According to MACE-MPA-0+D3(BJ) (machine-learned potential), the Sn₃SiGe₂C₆(010) surface (space group Cm, No. 8) (t_film = 15.3 Å) has a specific surface energy of 1.5 J/m^2.
At the PET-OMAD-S (machine-learned potential) level, the Ti₂HfCN₂(110) surface (space group I4/mmm, No. 139) (t_film = 6.6 Å) shows a specific surface energy of 1.4 J/m^2.
According to PET-MAD-S 1.6 (machine-learned potential), the WC-type NbN(11-20) surface (space group P-6m2, No. 187) (t_film = 8.8 Å) has a specific surface energy of 3.3 J/m^2.
According to DFT-r2SCAN, the CdSnO₃(100) surface (space group C2/m, No. 12) (t_film = 5.8 Å) (remark: doubtful: it includes the strain energy of another functional's geometry) has a specific surface energy of 0.9 J/m^2.
According to DFT (LDA), the AuAgSn₂(10-10) surface (space group P-3m1, No. 164) (t_film = 7.4 Å) has a specific surface energy of 0.8 J/m^2.
At the revPBE level, the Co(001) surface (space group Fm-3m, No. 225) (t_film = 5.2 Å) (remark: doubtful: it includes the strain energy of another functional's geometry) shows a specific surface energy of 2.3 J/m^2. In the lab, Co (Fm-3m) shows a mean surface energy of 1.95 J/m² (solid-vapour, near melting point).
According to DFT-PBE, the (11-20) surface of CdHgZn2S4 (space group P3m1) (6.0 Å film) has a specific surface energy of 0.3 J/m^2.
At the DFT-PBEsol level, the (001) surface of WMo2 (space group Fmmm) (6.7 Å film) shows a specific surface energy of 3.3 J/m^2.
According to DFT-PBE, the In(001) surface (space group Im-3m, No. 229) (t_film = 11.2 Å) (remark: doubtful: it includes the strain energy of another functional's geometry) has a specific surface energy of 0.4 J/m^2. Experiment gives In (I4/mmm) a mean surface energy of 0.63 J/m² (generally measured just below melting point).
According to PET-OMat-S (machine-learned potential), the ordered W₀.₅Mo₀.₅Si₂(110) surface (space group Cmme, No. 67) (t_film = 5.9 Å) has a specific surface energy of 2.4 J/m^2.
At the PBE+D3(BJ) level, the Sr₂AgAuBi₂(11-20) surface (space group P-6m2, No. 187) (t_film = 4.9 Å) (remark: doubtful: it includes the strain energy of another functional's geometry) shows a specific surface energy of 0.8 J/m^2.
At the DFT-PBEsol level, the ordered Zr₀.₅Ti₀.₅N(11-20) surface (space group P-6m2, No. 187) (t_film = 6.1 Å) shows a specific surface energy of 2.7 J/m^2.
According to LAK, the marcasite-type RuSb₂(010) surface (t_film = 16.7 Å) (remark: doubtful: it includes the strain energy of another functional's geometry) has a specific surface energy of 0.9 J/m^2.
At the DFT-PBE level, the ordered K₀.₅Na₀.₅Au(110) surface (space group P4/mmm, No. 123) (t_film = 5.3 Å) shows a specific surface energy of 0.2 J/m^2.
According to MACE-MPA-0 (machine-learned potential), the PtCu₄(10-11) surface (space group R-3m, No. 166) (t_film = 6.8 Å) has a specific surface energy of 1.5 J/m^2.
At the r2SCAN+D3(BJ) level, the B1 GeC(001) surface (t_film = 19.5 Å) (remark: doubtful: it includes the strain energy of another functional's geometry) shows a specific surface energy of 1.1 J/m^2.
According to rigid-ion Morse (force field), the hexagonal GeO₂(0001) surface (t_film = 5.8 Å) has a specific surface energy of 2.3 J/m^2.
According to revPBE, the (100) surface of IrNiGe2 (space group Pmn21) (5.4 Å film) (remark: doubtful: it includes the strain energy of another functional's geometry) has a specific surface energy of 1.6 J/m^2.
At the DFT-PBE level, the CuPt-type In₀.₅Al₀.₅P(11-20) surface (t_film = 6.1 Å) shows a specific surface energy of 0.7 J/m^2.
According to SevenNet-l3i5 (machine-learned potential), the (11-20) surface of NiCuAl3 (space group P3m1) (8.2 Å film) has a specific surface energy of 1.3 J/m^2.
According to MEAM (force field), the (010) surface of Pt2Mo-type VNi2 (space group Immm) (3.6 Å film) has a specific surface energy of 2.5 J/m^2.
According to PET-OMat-S (machine-learned potential), the TiMo₅(100) surface (space group P2/m, No. 10) (t_film = 5.5 Å) has a specific surface energy of 3.0 J/m^2.
According to DFT-r2SCAN, the (010) surface of Cd5HgSe3Te3 (space group Cm) (6.7 Å film) (remark: doubtful: it includes the strain energy of another functional's geometry) has a specific surface energy of 0.3 J/m^2.
According to DFT (LDA), the hcp La(0001) surface (t_film = 6.0 Å) has a specific surface energy of 0.8 J/m^2.
According to rev-vdW-DF2, the rocksalt KH(110) surface (t_film = 11.9 Å) (remark: doubtful: it includes the strain energy of another functional's geometry) has a specific surface energy of 0.4 J/m^2.
At the MACE-MPA-0 (machine-learned potential) level, the PtPd₂(001) surface (space group I4/mmm, No. 139) (t_film = 11.9 Å) shows a specific surface energy of 1.7 J/m^2.
At the r2SCAN+SOC level, the (110) surface of ThSiO4 (space group I41/amd) (12.6 Å film) (remark: doubtful: it includes the strain energy of another functional's geometry) shows a specific surface energy of 1.3 J/m^2.
According to DFT-r2SCAN, the (11-20) surface of CuPt-ordered InGaAs2 (space group R3m) (10.6 Å film) (remark: doubtful: it includes the strain energy of another functional's geometry) has a specific surface energy of 0.6 J/m^2.
At the DFT-PBEsol level, the (010) surface of CdHgZnTe3 (space group Imm2) (6.7 Å film) shows a specific surface energy of 0.3 J/m^2.
At the DFT-r2SCAN level, the NaPb₃(111) surface (space group Pm-3m, No. 221) (t_film = 8.4 Å) shows a specific surface energy of 0.3 J/m^2.
At the MACE-MPA-0 (machine-learned potential) level, the (100) surface of LaNi2SnSi (space group I4mm) (4.3 Å film) shows a specific surface energy of 1.1 J/m^2.
At the MACE-MPA-0 (machine-learned potential) level, the α-cristobalite SiO₂(100) surface (space group P4₁2₁2, No. 92) (t_film = 10.1 Å) shows a specific surface energy of 1.8 J/m^2. When SiO2 (amorphous) is measured, the mean surface energy is 0.27 J/m² (surface enthalpy).